{"formula": "Sc3GaN4", "sg": "P-6m2", "xc": "DFT (PBEsol)", "lowest optical phonon at the zone centre (negative if imaginary) [cm⁻¹]": 142.2}
{"formula": "Pt2Ge2TeSe", "sg": "P21", "case": "under uniaxial strain of -1% in the [010] direction", "xc": "DFT (PBEsol)", "computed smallest direct gap [eV]": 0.762}
{"formula": "americium(III) oxychloride (AmOCl)", "sg": "P4/nmm", "case": "under uniaxial strain of +1.5% in the [110] direction", "xc": "DFT (PBEsol)", "mean transverse strain [%]": -0.479}
{"formula": "copper(II) metasilicate (CuSiO3)", "sg": "Pmma", "case": "ε_biax = -1.6% in the (001) plane", "xc": "mBEEF", "remark": "not the ground state", "net moment [μB per atom]": 0.20}
{"formula": "YReNi4", "sg": "F-43m", "xc": "DFT (PBEsol)", "volume [Å³ per atom]": 13.2}
{"formula": "NaBiTi2O6", "sg": "R3", "case": "+1.2% biaxial strain in the (0001) plane", "xc": "PET-OMAD-S (machine-learned potential)", "volume [Å³ per atom]": 11.8}
{"formula": "pyrochlore Y2V2O7", "case": "ε_biax = +1.5% in the (111) plane", "xc": "HSE06 hybrid DFT", "net moment [μB per atom]": 0.18}
{"formula": "Li2Se2BiPS2", "sg": "Pm", "xc": "rev-vdW-DF2", "computed band gap [eV]": 0.00}
{"formula": "Ge3Si4C3", "sg": "R3m", "xc": "DFT (PBEsol)", "volume [Å³ per atom]": 14.7}
{"formula": "Nb2SbO7F", "sg": "Cmmm", "xc": "RS-DDH", "computed smallest direct gap [eV]": 3.924}
{"formula": "ZrIrGa5", "sg": "P4/mmm", "xc": "r2SCAN meta-GGA", "lattice constant a [Å]": 4.222, "lattice constant c [Å]": 6.684, "density [g/cm³]": 8.810, "mean distance to the nearest neighbour [Å]": 2.624}
{"formula": "Hf7Ru", "sg": "I4/mmm", "xc": "rSCAN", "remark": "doubtful: it includes the strain energy of another functional's geometry", "energy of formation [eV per atom]": -0.02}